{"compound": "tetragonal NbYO4", "space_group": "#141", "method": "TASK", "hole effective mass (harmonic mean over directions) [m₀]": 1.635}
{"compound": "Ca5Ge3", "space_group": "I4/mcm", "system": "neutral Ca vacancy (5-fold site), 32-atom cell, Ge-rich", "method": "HSE", "remark": "doubtful: it includes the strain energy of another functional's geometry", "defect formation enthalpy ΔH_f [eV]": 1.77}